DFT results

DFT-PBEsol gives ordered Na0.75Li0.25TaO3 (space group R32) (remark: doubtful) a conduction-band effective mass of 0.51 m_0.
PW91 gives Ti2Pb2O5S (space group Amm2) a conduction-band effective mass of 1.06 m_0.
r2SCAN+D3(BJ) predicts that GaAl2Tl3Se5Te (space group Cm) has a conduction-band effective mass of 0.14 m_0.
optB86b-vdW gives Ge3Sn3N8 (space group P-6) a conduction-band effective mass of 0.16 m_0.